Simulation summary

Ti3Co3Ge2Si (space group P3), Ga substituting for Ge (next to 6 Co and 3 Ti), 1 in 6 by r²SCAN => density of states within about 0.4 eV of the Fermi level 0.668 states/eV per atom
SrIr2 (space group Fd-3m), Ru substituting for Ir, 1 in 16 by vdW-DF-cx (remark: doubtful: the average over energy may be far from the value at the Fermi level itself, and can even change the other way) => density of states within about 0.4 eV of the Fermi level 0.946 states/eV per atom
PdNi (space group R-3m), Cd at the Pd position, doped with 25% cadmium by PBEsol => density of states within about 0.4 eV of the Fermi level 1.357 states/eV per atom, spin polarisation near the Fermi level -55.22 %, net spin moment of the cell 3.384 μB, largest spin moment on one atom 0.835 μB
Si2CGe (space group P3m1), P at the C position, sublattice concentration 1/9 by PBEsol => density of states within about 0.4 eV of the Fermi level 0.240 states/eV per atom
ordered MoP0.5As1.5 (space group Cm), Si at the As position (site 1 of 3), doped with 5.56% silicon by PBE => density of states within about 0.4 eV of the Fermi level 0.337 states/eV per atom
AlCu (space group R-3m), Ag substituting for Cu, 1 in 16 by PBE => density of states within about 0.4 eV of the Fermi level 0.306 states/eV per atom
Pt3SSe5 (space group P3m1) by rev-vdW-DF2 => density of states within about 0.4 eV of the Fermi level 0.248 states/eV per atom
PtNiAl3 (space group P3m1), Ga substituting for Ni, 1 in 6 by SCAN => density of states within about 0.4 eV of the Fermi level 0.208 states/eV per atom
1T-platinum(IV) selenide, biaxially strained by -2% in the (0001) plane by PBE => density of states within about 0.4 eV of the Fermi level 0.253 states/eV per atom
V2NbN3 (space group P-62m) by PBEsol => density of states within about 0.4 eV of the Fermi level 0.268 states/eV per atom
WC-type tantalum monoarsenide by PBEsol => density of states within about 0.4 eV of the Fermi level 0.171 states/eV per atom
TaFeP (space group Pnma) by PBEsol => density of states within about 0.4 eV of the Fermi level 0.411 states/eV per atom
ordered Ta0.5Nb0.5N (space group Pmm2), C at the N position (next to 4 Nb and 2 Ta), doped with 6.25% carbon by PBE (remark: doubtful) => density of states within about 0.4 eV of the Fermi level 0.169 states/eV per atom
Zr2CSn MAX phase by PBE => density of states within about 0.4 eV of the Fermi level 0.397 states/eV per atom
TiReSi (space group P-62m) by AM05 => density of states within about 0.4 eV of the Fermi level 0.279 states/eV per atom
NbWMo2S8 (space group P1), Bi at the S position (site 6 of 8), sublattice concentration 1/16 by r²SCAN (remark: doubtful: the average over energy may be far from the value at the Fermi level itself, and can even change the other way) => density of states within about 0.4 eV of the Fermi level 0.224 states/eV per atom
PtPdNi2 (space group Pmmm), neutral H in an interstitial position, periodic cell with 32 atoms by PBE => density of states within about 0.4 eV of the Fermi level 1.424 states/eV per atom, spin polarisation near the Fermi level -50.27 %, net spin moment of the cell 16.65 μB, largest spin moment on one atom 0.791 μB
TiHfCN (space group R3m) by PBEsol => density of states within about 0.4 eV of the Fermi level 0.291 states/eV per atom
VCo4Ni3Si4 (space group Pm), Al substituting for Ni (site 2 of 3), 1 in 6 by PBEsol => density of states within about 0.4 eV of the Fermi level 0.751 states/eV per atom
TaPbS2 (space group P63/mmc), Bi at the Pb position, sublattice concentration 1/8 by LDA => density of states within about 0.4 eV of the Fermi level 0.283 states/eV per atom
IrPdGe (space group P4/nmm) by LAK => density of states within about 0.4 eV of the Fermi level 0.601 states/eV per atom
ordered In0.5Ga0.5Te (space group R-3m) by SCAN => density of states within about 0.4 eV of the Fermi level 0.397 states/eV per atom
ordered Ta0.5Nb0.5MoAl6 (space group Pmmm) by r²SCAN (remark: doubtful: the cells may differ in a second way, such as a distortion that only some of them made, so their differences needn't come from the stated change) => density of states within about 0.4 eV of the Fermi level 0.372 states/eV per atom
ZrAl3 (space group C2/m), In substituting for Al (site 2 of 3), 1 in 24 by PBE => density of states within about 0.4 eV of the Fermi level 0.264 states/eV per atom